Calculated properties

Q: What does PBEsol (partly with r2SCAN force constants) + T-matrix and Boltzmann transport give for As incorporated on the Al sublattice in wurtzite aluminium nitride (charge state +2, free-carrier scattering neglected, directionally averaged) (remark: the same calculation in r2SCAN missed its lab check on dopants that give free carriers; the defect's scattering is probably a little low)?
A: The κ<sub>L</sub> at 300 K with 1 × 10¹⁷ defects/cm³ is 312 W/(m K), the lattice thermal conductivity (LTC) with 1 × 10^18 defects/cm^3 at T = 300 K is 308 W/(m K), the lattice thermal conductivity at 300 K for a defect concentration of 1 × 10¹⁹ cm⁻³ is 277 W/(m K), the lattice contribution to the thermal conductivity at 300 K with 1 × 10²⁰ defects per cm³ is 164 W/(m K) and the phonon thermal conductivity at 300 K and a defect density of 1 × 10²¹ cm⁻³ is 57.2 W/(m K).

Q: What does TASK on r2SCAN+rVV10 geometries give for the Rh(111)/wz-Al<sub>0.67</sub>Sc<sub>0.33</sub>N(0001)/Rh(111) heterostructure under short-circuit conditions (8-cation-layer monodomain film, zigzag-chain ordering of the minority cation, abrupt interfaces, face-centered cubic rhodium strained to match) (remark: the same calculation in r2SCAN+rVV10 missed its lab check; includes any change in the interface's bonding)?
A: The ferroelectric modulation of the electron barrier height (polarisation away from minus towards the electrode) is -0.07 eV.

Task: estimate the B2GP-PLYP-D3(BJ)//ωB97X-D3(BJ) result for the dissociative attachment of a free electron to SiH<sub>3</sub>(NiPr<sub>2</sub>) (gas phase, products SiH<sub>2</sub>(NiPr<sub>2</sub>)⁻ and H) (remark: not checked against measurements).
Answer: thermochemical threshold at 0 K 2.71 eV

Task: estimate the transition-state theory on ωB97M-V//r2SCAN+rVV10 result for the reaction [C4H10O3Si]H* + RuO4 → [C4H10O3Si]ORuO2(OH)* at a full inhibitor layer of butyltrihydroxysilane (bound by Si(nBu)(OH)3 → SiC4H11O3* + H*; 2.8 per nm²) on methylated a-SiO<sub>2</sub> representing SiOCH, with surface densities of 2.8 nm⁻² for Si-CH<sub>3</sub> and 1.4 nm⁻² for OH (1.45 nm² slab cell, gas phase at 10 Pa) (remark: not checked against measurements; an unconfirmed saddle; its electronic state is in doubt; one patch of a glass that a learned potential made; the slab may have a lower form; with estimated vibrations).
Answer: E<sub>a</sub>(from adsorbed state, 250 °C) in the Arrhenius rate law 1.02 eV, log10(k/s⁻¹) from the adsorbed state at 250 °C 2.6, log10 of the reverse rate constant in s⁻¹ at 250 °C -11.7 and log10 of the forward turnover frequency in s⁻¹ at 250 °C, neglecting the reverse reaction -4.8

Q: What does r2SCAN+rVV10 give for a surface Hf atom (bonded to 6 O, and to C of the adsorbate; 3.3 Å below the adsorbate-free surface's top heavy atom) beside intact adsorbed CO on amorphous HfO2 with 6.7 OH per nm² (coverage 0.84 per nm²) (remark: one small patch, and a learned potential made the glass)?
A: The smallest bond length d(Hf–O) is 1.98 Å, the longest Hf-O bond distance is 2.24 Å and the interatomic distance of the Hf-C bond (substrate to adsorbate) is 2.58 Å.

Task: estimate the r2SCAN result for a Ga atom (bonded to 4 O; 3.24 Å from the defect) at interstitial H (charge -1; as H on metal; nearest metals Ga at 1.7 Å, Zn at 1.8 Å, Zn at 2.6 Å, In at 3.0 Å and Ga at 3.1 Å) in amorphous InGaZnO<sub>4</sub> cooled from the melt at 270 K/ps (remark: such values missed their lab check; a learned potential made the glass; usually not the lowest form at this charge).
Answer: ⁷¹Ga NMR quadrupolar coupling parameter C_Q 25.5 MHz and EFG asymmetry parameter η 0.36

Task: estimate the r2SCAN+SOC result for hexagonal LaAuSn [#186] (r²SCAN geometry) (remark: its Fermi surface is small, so slight doping could change this greatly).
Answer: specific Sharvin conductance, (0001) plane 0.0204 ×10¹⁵ S/m², specific Sharvin conductance, (10-10) plane 0.0303 ×10¹⁵ S/m², specific Sharvin conductance, (11-20) plane 0.0302 ×10¹⁵ S/m² and specific Sharvin conductance, (10-11) plane 0.0289 ×10¹⁵ S/m²

Task: estimate the r2SCAN+rVV10 result for an F atom (bonded to Ti of the surface; one of 2 alike) of reacted XeF2 (split into Xe (on Ti) and 2 × F (on Ti)) on bare, unpassivated (100) TiN (areal coverage of 0.86 per square nanometer) (remark: other products may be lower).
Answer: d(F–Ti_surf) 1.82 Å and vertical offset Δz from the highest non-H atom of the pre-adsorption surface 2.0 Å

Task: estimate the rev-vdW-DF2 result for adsorbed Ni(PF<sub>3</sub>)<sub>2</sub> on Al/Ni-terminated NiAl(110).
Answer: shortest bond from adsorbate Ni to surface Ni 2.41 Å, shortest Ni-Al distance (adsorbate Ni, surface Al) 2.62 Å, d(Ni–P) in the adsorbate 2.08 Å and longest F-P bond length in the adsorbate 1.59 Å

Q: What does r2SCAN on r2SCAN+rVV10 geometries give for a C atom (in C2H5; bonded to 3 H and C) of reacted ZnEt2 (split into C2H5Zn (on O) and C2H5 (on Al)) on Al<sub>2</sub>O<sub>3</sub>(0001) (α phase, clean surface) (areal coverage of 0.73 per square nanometer) (remark: other products may be lower)?
A: The Bader atomic charge q(C) in the electronic ground state is 0.01 e, the q<sub>Bader</sub>(C) with the core hole (hole charge included) is -1.09 e and the adsorbate Bader electron gain in the core-hole state (overstates charge transfer) is 0.11.

Task: estimate the r2SCAN result for an O atom (bonded to 2 In and 2 Ga; 3.69 Å from the defect) at an O vacancy holding one H (charge +1; as H on metal; the missing O was bonded to 3 In and 1 Ga; nearest metals In at 1.9 Å, In at 2.2 Å, In at 2.6 Å, Ga at 2.7 Å and In at 3.8 Å) in amorphous In-Ga-Zn-O (In:Ga:Zn = 3:2:1) (remark: such values missed their lab check; a learned potential made the glass).
Answer: ¹⁷O quadrupole coupling constant (C_Q) 2.35 MHz and EFG asymmetry parameter η 0.77

Q: What does r2SCAN give for C incorporated on the Y sublattice in YAG (yttrium aluminum garnet)?
A: The shortest C–O bond length, q = +1 is 1.29 Å, the C off-site displacement, q = +1 is 1.57 Å, the shortest C–O bond length, q = 0 is 1.38 Å, the C off-site displacement, q = 0 is 1.30 Å, the shortest C–O bond length, q = -1 is 1.40 Å and the C off-site displacement, q = -1 is 0.84 Å.

Task: estimate the ωB97M-V//ωB97X-D3(BJ) result for gaseous Ru(MeCp)⁺ (cation of: (methylcyclopentadienyl)ruthenium).
Answer: spin multiplicity of the lowest electronic state 1

Task: estimate the r2SCAN result for a free-standing 0.77 nm thick (100) film of Ir [Fm-3m] (4 atomic layers, with 6.7 O atoms/nm² adsorbed in an ordered layer on the top face) (remark: not checked against measurements).
Answer: E<sub>ads</sub> per O atom (vs. ½ O<sub>2</sub>, negative = exothermic, ZPE excluded) -2.08 eV

Q: What does r2SCAN+rVV10 give for Y(MeCp)3 adsorbed on bare Cu(111) (associative (non-dissociative) adsorption at 0.67 nm⁻²)?
A: The total Bader charge summed over the adsorbate atoms, net of nuclear charge is 0.10 e and the adsorption-induced work function change is -1.24 eV.

Q: What does ωB97M-V without VV10//ωB97X-D3(BJ) give for gaseous Mo(NCMe) (name: (acetonitrile)molybdenum) (remark: not checked against measurements)?
A: The mean static electronic polarisability is 13.7 Å³.

Q: What does CCSD(T)//ωB97X-D3(BJ) give for gas-phase dissociative attachment (e + Ni(PH<sub>3</sub>) → PH<sub>3</sub> + Ni⁻) (remark: not checked against measurements; some of this molecule's thresholds have a large triples correction)?
A: The thermochemical threshold at 0 K is 0.13 eV.

Task: estimate the PBEsol ΔSCF on r2SCAN geometries result for C on Ge's site next to interstitial F in diamond-cubic Ge [Fd-3m] (at the measured lattice, charge +1, atom: Ge with 1 F at 1.88 Å, 1 C at 2.03 Å and 2 Ge at 2.49 Å, 1.9 Å from the defect) (remark: such values missed their lab check; one k-point can split like atoms by about 0.3 eV; less sure, as charge may have moved towards the hole).
Answer: ΔBE(Ge 2p) vs. defect-free bulk 1.11 eV

Q: What does r2SCAN give for S incorporated on the Si sublattice in zinc-blende Si<sub>0.5</sub>Ge<sub>0.5</sub> (an ordered alloy, charge +2, Td symmetry, atom: the defect's S, with 4 Ge as neighbours)?
A: The largest principal self-force constant with all other atoms frozen is 6.10 eV/Å², the intermediate principal value of the onsite force-constant tensor Φ<sub>ii</sub> (all other atoms clamped) is 6.03 eV/Å² and the on-site force constant along the softest direction (all other atoms fixed) is 6.02 eV/Å².

Task: estimate the optB88-vdW//r2SCAN+rVV10 result for (cyclopentadienyl)tris(dimethylamido)hafnium adsorbed on a full inhibitor layer of acetylacetone (enol) (bound by Hacac → C5H7O2* + ½ H2; 2.7 per nm²), less one molecule per cell, on bare W(110) (1.48 nm² cell) (remark: not checked against measurements).
Answer: E<sub>ads</sub> of the molecule (negative = bound) -1.87 eV

Q: What does LAK + Boltzmann transport give for Al-terminated P-3m1 Pt2Al3(0001) with a flat, clean surface (cut with its top layer 0.97 Å above the next (Pt) layer, primitive surface cell) (remark: the same calculation in r2SCAN missed its lab check on pure metals)?
A: The drift-momentum loss fraction 1 − p on electron scattering (specular = 0) is 0.084, the one surface's contribution to (ρ − ρ<sub>0</sub>)d in a thick film is 1.74 μΩ cm nm, the pre-relaxation diffuseness 1 - p of electron scattering (0 if perfectly specular) is 0.079 and the surface-scattering contribution to the resistivity–thickness product per surface, thick-film limit, for fully diffuse scattering (p = 0) is 20.66 μΩ cm nm.

Q: What does rev-vdW-DF2 on r2SCAN+rVV10 geometries give for the reaction Si-OH + H2O → Si-OH + H2O of one molecule with one Si-OH bond in non-crystalline SiO<sub>2</sub> with 1 mol of OH per 6 mol of Si (simulation cell Si<sub>36</sub>O<sub>75</sub>H<sub>6</sub>) (arithmetic mean across 3 typical bonds) (remark: the same calculation in r2SCAN+rVV10 missed its lab check on reaction energies; the glass is a bond-switching model; an exchange, so it measures only a rearrangement of the glass)?
A: The energy of reaction (referenced to the free gas and pristine glass, with the byproduct desorbed to the gas phase, negative when favorable) is 0.00 eV.

Q: What does ωB97M-V//r2SCAN+rVV10 give for the reaction Ni(CH3CN)2* + 2 Cl* → Ni vacancy + NiCl2(CH3CN)2(g) at a top Ni atom (originally bonded to 5 Cl) on (10-14) facet of NiCl<sub>2</sub> (surface area of 1.44 nm² per cell) (remark: not checked against measurements; another spin state is close in energy)?
A: The etch product desorption energy is 2.59 eV.

Task: estimate the ωB97M-V//ωB97X-D3(BJ) result for the gas-phase dissociative ionization e⁻ + C6H5F → Ph⁺ + F + 2 e⁻ (parent molecule: fluorobenzene).
Answer: thermochemical threshold at 0 K 13.60 eV